{"compound": "CaPd₃Bi₂", "space_group": "C2/m", "method": "DFT-r2SCAN", "bandwidth of hyperbolic dispersion [eV]": 0.00, "mean imaginary part of the interband dielectric function from 800 to 2500 nm": 32}